formula, case, method, remark, Ru-C separation at the saddle point for the dissociating bond [angstrom], "imaginary frequency of the transition state (magnitude, rigid slab) [cm-1]", net QTAIM charge on the adsorbate in the transition state [e], zero-point vibrational energy correction to the forward reaction barrier [eV]
the reaction Ru(EtCp)(dmpd)* → Ru(dmpd)* + (EtCp)* on Ru(0001) precovered with 5.0 O per nm², "1.59 nm² cell, dmpd: 2,4-dimethylpentadienyl", rev-vdW-DF2, the saddle is mainly another motion than the bond's breaking, 2.23, 92, 0.31, -0.08